{"formula": "monoclinic BiLa3O6", "sg": "P21/m, #11", "xc": "DFT-HSE06", "formation enthalpy [eV per atom]": -3.0}
{"formula": "Bi7Cu16NbO32", "sg": "C2", "xc": "r2SCAN+U", "formation enthalpy [eV per atom]": -1.1}
{"formula": "orthorhombic B4HfTa3", "sg": "Pmm2, #25", "xc": "DFT-r2SCAN", "formation enthalpy [eV per atom]": -0.9}
{"formula": "rhombohedral BaHgO2", "sg": "R-3m, #166", "xc": "DFT-r2SCAN", "formation enthalpy [eV per atom]": -1.8}
{"formula": "cubic Ir2MgSi", "sg": "Fm-3m, #225", "xc": "DFT-r2SCAN", "formation enthalpy [eV per atom]": -0.6}
{"formula": "triclinic Ag7Cu33", "sg": "P1, #1", "xc": "DFT-r2SCAN", "formation enthalpy [eV per atom]": 0.1}
{"formula": "rhombohedral N2Ti3", "sg": "R-3c, #167", "xc": "DFT-r2SCAN", "formation enthalpy [eV per atom]": -1.6}
{"formula": "monoclinic Cd7Cu16GeS32Si8", "sg": "Cm, #8", "xc": "DFT-HSE06", "formation enthalpy [eV per atom]": -0.6}
{"formula": "rhombohedral Bi2KLiS4", "sg": "R-3m, #166", "xc": "r2SCAN+rVV10", "formation enthalpy [eV per atom]": -0.9}
{"formula": "triclinic Be8Cd31RuTe40", "sg": "P1, #1", "xc": "r2SCAN+rVV10", "formation enthalpy [eV per atom]": -0.5}
{"formula": "ScZr3N", "sg": "Pmn21", "xc": "DFT-r2SCAN", "formation enthalpy [eV per atom]": -0.8}
{"formula": "hexagonal O3Sm2", "sg": "P-3m1, #164", "xc": "DFT-r2SCAN", "formation enthalpy [eV per atom]": -3.7, "measured": "O3Sm2 (phase not stated): formation enthalpy = -3.7788 eV/atom (298 K)"}
{"formula": "Ba8HfTi7O24", "sg": "I4mm", "xc": "r2SCAN+rVV10", "formation enthalpy [eV per atom]": -3.5}
{"formula": "apatite-type As3Ba5FO12", "xc": "r2SCAN+rVV10", "formation enthalpy [eV per atom]": -2.7}
{"formula": "triclinic BiCaO6SrY", "sg": "P-1, #2", "xc": "r2SCAN+rVV10", "formation enthalpy [eV per atom]": -2.7}
{"formula": "tetragonal BaO5SiSr2", "sg": "I4/mcm, #140", "xc": "DFT-r2SCAN", "formation enthalpy [eV per atom]": -3.2}
{"formula": "monoclinic Fe2Se3V", "sg": "P21/m, #11", "xc": "r2SCAN+rVV10", "formation enthalpy [eV per atom]": -0.6}
{"formula": "triclinic As2Bi4Cd3", "sg": "P-1, #2", "xc": "r2SCAN+rVV10", "formation enthalpy [eV per atom]": 0.1}
{"formula": "tetragonal Ag9SrZn2", "sg": "I41/amd, #141", "xc": "DFT-r2SCAN", "formation enthalpy [eV per atom]": -0.1}
{"formula": "CaNiGe3", "sg": "I4mm", "xc": "DFT-r2SCAN", "formation enthalpy [eV per atom]": -0.4}
{"formula": "rhombohedral K2O32Ta15", "sg": "R-3, #148", "xc": "DFT-r2SCAN", "formation enthalpy [eV per atom]": -2.9}
{"formula": "rhombohedral S2Sc4Se", "sg": "R-3m, #166", "xc": "r2SCAN+rVV10", "formation enthalpy [eV per atom]": -1.8}
{"formula": "orthorhombic Fe6Ga6Mn", "sg": "Immm, #71", "xc": "DFT-r2SCAN", "formation enthalpy [eV per atom]": -0.1}
{"formula": "cubic GeNi16O32Ti7", "sg": "P-43m, #215", "xc": "DFT-HSE06", "formation enthalpy [eV per atom]": -2.2}